Calculated properties

AM05 run on CdO6Sr4Zn [C2/m, monoclinic] finished: computed bandgap energy = 0.92 eV